Computed values

Formula	Symmetry	Functional	Remark	Formation energy [eV/atom]
AlCdSSb	R3m	PBEsol	-	-0.43
Be$_2$CdTe$_4$Zn	I$\bar{4}$	LDA	doubtful: it includes the strain energy of another functional's geometry	-0.33
TaCo2B2	I4/mmm	revTPSS	doubtful: it includes the strain energy of another functional's geometry	-0.62
Ag$_2$GeHgSSe$_3$	Cm	PET-OMat-S (machine-learned potential)	-	-0.21
MoRh2Al3	P4/mmm	optPBE-vdW	-	-0.70
Rh2AuZn3	Cmmm	optB88-vdW	doubtful: it includes the strain energy of another functional's geometry	-0.36
Al$_2$C$_2$Nb$_3$Zr	P3m1	LDA	doubtful: it includes the strain energy of another functional's geometry	-0.61
CoNiP$_4$W$_2$	P$\bar{3}$m1	LDA	-	-0.63
Ca2AgSi	Fm-3m	RPA@r2SCAN	-	-0.31
La2InGe	Fm-3m	LDA	-	-0.55
Ag$_6$BaMg$_4$Sr	P6/mmm	HSE06	-	-0.20
BaCu$_2$P$_2$	P4/nmm	OFR2	-	-0.58
Hf$_3$TiZn$_4$	Im$\bar{3}$m	r2SCAN	-	-0.22
PdV$_2$	P4/nmm	PET-OMAD-S (machine-learned potential)	-	-0.19
FeRh2In	Fm-3m	r2SCAN	-	-0.36
CdCsSb	P6$_3$/mmc	PBEsol	-	-0.38
S$_2$TeZn$_3$	P3m1	LDA+SOC	doubtful: it includes the strain energy of another functional's geometry	-0.64
BaCa3O4	Cmmm	SevenNet-l3i5+D3(BJ) (machine-learned potential)	-	-2.87
Al$_2$AuCuS$_4$	I$\bar{4}$	PBEsol	-	-0.72
KLuTe2	R-3m	SevenNet-l3i5 (machine-learned potential)	-	-1.37
Cu$_2$GaInS$_4$	I$\bar{4}$	PBEsol	-	-0.57
CHfSW	P$\bar{6}$m2	HSE06	doubtful: it includes the strain energy of another functional's geometry	-0.68
MgSSe$_3$Zn$_3$	Cm	PBEsol	-	-0.83
HgMgTe$_4$Zn$_2$	P3m1	revTPSS	doubtful: it includes the strain energy of another functional's geometry	-0.41